Computed values

crystal, case, theory, remark, result
amorphous 3:1:1 indium-gallium-zinc oxide, "In atom (bonded to 5 O; 3.44 Å from the defect) at interstitial H (charge +1; as a hydroxyl; nearest metals In at 2.4 Å, Zn at 2.6 Å, In at 2.6 Å, In at 2.9 Å and Ga at 3.0 Å)", LAK on r2SCAN geometries, "such values missed their lab check, which had only other elements; a learned potential made the glass", C_Q(¹¹⁵In) -303 MHz
hafnon (HfSiO₄), "vacancy–La defect pair (Vac(O)–La(Hf)), charge 0, spin 1/2, about Cs symmetry, nucleus: Hf with 8 O at 2.09 to 2.27 Å, 3.62 Å from the atom with the most spin", HSE, this charge is never the stable one; the isotropic part lacks core polarization, isotropic hyperfine coupling constant of ¹⁷⁷Hf 24.8 MHz; dipolar ¹⁷⁷Hf hyperfine coupling constant T (A∥ = a_iso + 2T) 2.08 MHz
Sb migration in bulk Rh, -, RPBE, the same calculation in r2SCAN missed its lab check, "vacancy-mediated migration barrier of substitutional Sb on Rh sites, as an Sb–vacancy pair 1.81 eV"
SiO2, "recoiling O atom, α-quartz structure, bonded to 2 Si, 180-atom cell at 0 K, kicked about 3° off [10-10], 28° from pointing at a bonded neighbour, on a line that passes 0.8 Å from the Si atom 1.4 Å ahead", r2SCAN molecular dynamics, this method missed its lab check in oxides; from the kinematics of one head-on collision with a free atom, threshold Xe ion energy for any lasting displacement damage 88.3 eV; minimum incident electron energy to transfer the threshold displacement energy (any surviving defect) 207 keV